[r2SCAN+rVV10] hydrogenated silicon-rich silicon nitride (SRN, a-SiN:H, H atomic fraction 13%) represented by Si52N56H16, reaction Si-Si + NH3 → Si-NH2 + H-Si of one molecule with one Si-Si bond, attack on one representative Si center with 1 H, 2 N and 1 Si neighbors, breaking its 2.36 Å bond to Si with 3 N and 1 Si neighbors at 104°, 107° and 116° to that bond (remark: this method missed its lab check on reaction energies; the glass is a bond-switching model): ΔG of reaction at 25 °C, 1 bar per gas = 1.02 eV, ΔG of reaction at 400 °C, 1 bar per gas = 1.66 eV, ΔG of reaction at 900 °C, 1 bar per gas = 2.47 eV
[r2SCAN+rVV10] a-LaAlO3, reaction Al-O + HCl → Al-Cl + H-O of one molecule with one Al-O bond, at a 1.79 Å scissile bond chosen as representative, where the attacked aluminum has 4 O ligands and the leaving oxygen binds 2 Al and 1 La at 93° and 126° to the bond (remark: this method missed its lab check on reaction energies; a learned potential made the glass; other bonds change too; the search is unsure in glasses with a metal; the molecule falls apart with no barrier; the attacked bond doesn't fully break): ΔG of reaction at 25 °C, 1 bar per gas = 1.41 eV, ΔG of reaction at 400 °C, 1 bar per gas = 2.02 eV, ΔG of reaction at 900 °C, 1 bar per gas = 2.80 eV
[r2SCAN+rVV10] Si46N32C26H28 model of a-SiCN:H at 21 at% H, reaction Si-H + H2 → Si-H + H2 of one molecule with one Si-H bond, for cleavage of one typical Si–H bond of length 1.49 Å, Si center bound to 1 H, 2 N and 1 C, departing H bound to 1 Si (remark: this method missed its lab check on reaction energies; the glass is a bond-switching model; this glass's gap and easiest reactions may be those of defects; an exchange, so it measures only a rearrangement of the glass): free energy change of the reaction at 25 °C with the by-product evolved as gas and every gaseous species at 1 bar = 0.00 eV, free energy change of the reaction at 400 °C with the by-product evolved as gas and every gaseous species at 1 bar = 0.00 eV, free energy change of the reaction at 900 °C with the by-product evolved as gas and every gaseous species at 1 bar = 0.00 eV
[r2SCAN+rVV10] a-SiOₓ (x = 1.75, Si40O70 model), reaction Si-Si + NH3 → Si-NH2 + H-Si of one molecule with one Si-Si bond, one 2.3-Å bond chosen because its product lies low, the Si under attack bonded to 3 O and 1 Si, the departing Si to 3 O and 1 Si at 110°, 110° and 111° to that bond (remark: this method missed its lab check on reaction energies; the glass is a bond-switching model): ΔG of reaction at 25 °C, 1 bar per gas = -0.41 eV, ΔG of reaction at 400 °C, 1 bar per gas = 0.20 eV, ΔG of reaction at 900 °C, 1 bar per gas = 0.97 eV